Compound & Symmetry & System & Method & Remark & E_form (EF at midgap) [eV] \\
\hline
copper magnesium gallium sulfide CuMg2GaS4 & I-42m, #121 & N_S, Δμ at the growth limit of lowest defect ΔHf & r²SCAN with HSE06 band edges & further charges may be stable & 1.95 \\